compound	symmetry	system	functional	remark	result
tetragonal Th3Ge2	P4/mbm, tetragonal	-	GGA-PBEsol	-	density of states within about 0.2 eV of the Fermi level 0.835 states/eV per atom
orthorhombic TlBiMo2O6	Pmm2, orthorhombic	biaxial ε∥ = +1.5%, (100) plane	DFT-LDA	-	density of states within about 0.2 eV of the Fermi level 0.312 states/eV per atom
orthorhombic Nb3Mo2CN4	Amm2, orthorhombic	-	RPBE	-	density of states within about 0.2 eV of the Fermi level 0.218 states/eV per atom
rhombohedral Hg5STe4	R3m, rhombohedral	-	GGA-PBEsol	doubtful	density of states within about 0.2 eV of the Fermi level 0.035 states/eV per atom
trigonal CrNiSe2	P-3m1, trigonal	+1.6% [1-100] uniaxial strain, lateral dimensions fixed	GGA-PBEsol	-	density of states within about 0.2 eV of the Fermi level 0.650 states/eV per atom; spin polarisation near the Fermi level 53.09 %; largest spin moment on one atom 2.636 μB; energy relative to the unstrained cell 1.896 meV/atom; uniaxial stress, positive in tension 2.315 GPa
orthorhombic Fe3Co2	Fmmm, orthorhombic	(100) plane strained biaxially by +2%, remaining dimensions unchanged	GGA-PBEsol	-	density of states within about 0.2 eV of the Fermi level 1.093 states/eV per atom; spin polarisation near the Fermi level -46.83 %; largest spin moment on one atom 2.482 μB; energy relative to the unstrained cell 10.34 meV/atom; mean in-plane stress, positive in tension 7.999 GPa
tetragonal Sc4YN5	I4/mmm, tetragonal	-	GGA-PBE	-	density of states within about 0.2 eV of the Fermi level 0.021 states/eV per atom
AgInCuSn	Pm	at 4.5 GPa	GGA-PBEsol	-	density of states within about 0.2 eV of the Fermi level 0.332 states/eV per atom
rhombohedral cadmium germanium diphosphide	R3m, rhombohedral	-	GGA-PBEsol	-	density of states within about 0.2 eV of the Fermi level 0.260 states/eV per atom
B2 WMo	Pm-3m	-	r²SCAN	-	density of states within about 0.2 eV of the Fermi level 0.486 states/eV per atom; shear modulus (Hill average) 144.0 GPa; Young's modulus (Hill average) 372.0 GPa; energy relative to the Cmme structure -17.13 meV/atom; Poisson's ratio (Hill average) 0.292; longitudinal speed of sound in a polycrystal 5.776 km/s
Bi	P4/nmm	-	PW91	doubtful	density of states within about 0.2 eV of the Fermi level 0.651 states/eV per atom
orthorhombic CaPtCdSn	Amm2, orthorhombic	biaxial ε∥ = +3%, (010) plane	GGA-PBEsol	-	density of states within about 0.2 eV of the Fermi level 0.401 states/eV per atom; energy relative to the unstrained cell 11.61 meV/atom; mean in-plane stress, positive in tension 2.650 GPa
B19 WIr	-	-	r²SCAN	-	density of states within about 0.2 eV of the Fermi level 0.584 states/eV per atom; mean Fermi velocity 6.091 10⁵ m/s
orthorhombic Hf2NbTa2C5	Imm2, orthorhombic	[100], [001] shear strain component = +1.5%	GGA-PBE	doubtful: the k-mesh, or the interpolation on it, may be too coarse	density of states within about 0.2 eV of the Fermi level 0.309 states/eV per atom
IrWO5	Amm2	+2% uniaxial strain along [010], other dimensions held	GGA-PBEsol	-	density of states within about 0.2 eV of the Fermi level 0.260 states/eV per atom; energy relative to the unstrained cell 6.775 meV/atom; uniaxial stress, positive in tension 7.977 GPa
PbSi2CGe2	Imm2	-	DFT-LDA	-	density of states within about 0.2 eV of the Fermi level 0.031 states/eV per atom; shear modulus (Hill average) 64.70 GPa; Young's modulus (Hill average) 157.2 GPa; Poisson's ratio (Hill average) 0.215; longitudinal speed of sound in a polycrystal 5.378 km/s; transverse speed of sound in a polycrystal 3.241 km/s
hexagonal aluminium arsenide	P6_3/mmc, hexagonal	pressurized to 2 GPa	rev-vdW-DF2	-	density of states within about 0.2 eV of the Fermi level 0.219 states/eV per atom; mean Fermi velocity 5.903 10⁵ m/s
trigonal disilicon carbide	P-3m1, trigonal	-	r²SCAN	-	density of states within about 0.2 eV of the Fermi level 0.143 states/eV per atom
hexagonal CuIn2SnO6	P-6m2, hexagonal	in the unit cell of CdIn2SnO6	GGA-PBEsol	-	density of states within about 0.2 eV of the Fermi level 0.146 states/eV per atom; largest spin moment on one atom 0.608 μB
AlB2-type scandium diboride	P6/mmm, hexagonal	uniaxial [1-100] strain of -1.5%	GGA-PBE	-	density of states within about 0.2 eV of the Fermi level 0.305 states/eV per atom; mean Fermi velocity 6.053 10⁵ m/s; energy relative to the unstrained cell 3.651 meV/atom; uniaxial stress, positive in tension -7.713 GPa
Nb3Sn	Pm-3m	-	SCAN	-	density of states within about 0.2 eV of the Fermi level 0.929 states/eV per atom
cubic TiWMoNi	F-43m, cubic	-	GGA-PBE	-	density of states within about 0.2 eV of the Fermi level 1.281 states/eV per atom; mean Fermi velocity 2.584 10⁵ m/s
monoclinic Ta3PtSi4	Pm, monoclinic	-	GGA-PBE	-	density of states within about 0.2 eV of the Fermi level 0.501 states/eV per atom
C15 ZrV2	Fd-3m, cubic	(001) plane strained biaxially by -3.6%, remaining dimensions unchanged	r2SCAN+rVV10	-	density of states within about 0.2 eV of the Fermi level 1.623 states/eV per atom; energy relative to the unstrained cell 44.20 meV/atom; mean in-plane stress, positive in tension -12.97 GPa